First-principles data

PW6B95-D3(BJ)//ωB97X-D3(BJ) run on gas-phase reaction Zn(C2H5)2 + HCOOH → Zn(C2H5)(HCOO) + C2H6 (remark: the same calculation in ωB97M-V missed its lab check on activation energies) finished: activation enthalpy at 298 K (from separated reactants, singlet path) = -0.5 kJ/mol
transition-state theory on rev-vdW-DF2//r2SCAN+rVV10 run on clean (110) facet of Mo, MoO2Cl2 adsorbed on a full inhibitor layer of 1,2,4-triazole (bound by triazole → C2H3N3*; 2.6 per nm²), surface cell area 1.54 nm², p = 10 Pa (remark: not checked against measurements; with estimated vibrations) finished: log10 of the equilibrium fractional coverage by the intact molecule, ignoring reactions (400 °C) = 0.0